Formula & Space group & System & Theory & Result \\
\hline
D019 Fe3Ge & P63/mmc & (11-20) surface & DFT-r2SCAN & vacuum work function 4.19 eV \\
InZnAgTe$_3$ & #20 & (011) surface plane & DFT-r2SCAN & surface formation energy 0.29 J m⁻² \\
Sc$_6$Te$_5$S & #12 & - & DFT-r2SCAN & incompressibility 65 GPa \\
magnesium indium telluride & #82 & - & r2SCAN+rVV10 & maximum eigenvalue of the hole effective-mass tensor 0.78 m_0; VB1–VB2 splitting at the VBM 0.00 eV; smallest separation ΔE$_{min}$ to the next band for near-edge hole states 0.00 eV; absolute VBM offset between spin channels 0.00 eV \\
InGa3O6 & Cm & - & DFT-HSE06 & E$_{form}$ -1.79 eV atom⁻¹ \\
Ga$_6$Mn$_2$Zr$_3$ & #59 & (001) surface plane & DFT-r2SCAN & surface formation energy 1.57 J m⁻² \\
Co2CrGa & Fm-3m & (210) surface & DFT-r2SCAN & vacuum work function 4.18 eV \\
AlC$_4$N$_2$H$_4$Br$_3$ & #15 & (11$\bar{2}$) surface plane & r2SCAN+D4 & surface formation energy 0.15 J m⁻² \\